Simulation summary

## Al16 Pt7 Ti6 (Fm3̄m, #225)
MS-PBEl results
density of electronic states g(E) within roughly 0.4 eV on either side of the Fermi level: 0.309 states/eV per atom

## Cd1 S3 Zn2(100) surface (Imm2, #44), t_film = 7.7 Å
HISS results
conduction band minimum below the vacuum level: 3.39 eV

## Ge2 Nb3(100) surface (P4/mbm, #127), t_film = 13.6 Å
mBEEF results
remark: doubtful: it includes the strain energy of another functional's geometry
γ_surf: 2.18 J m-2

## ordered PbS₀.₇₅Se₀.₂₅ (Pmmm, #47)
r2SCAN+rVV10 results
cell length a: 4.232 Å
unit-cell edge length b: 6.011 Å
lattice parameter c: 8.467 Å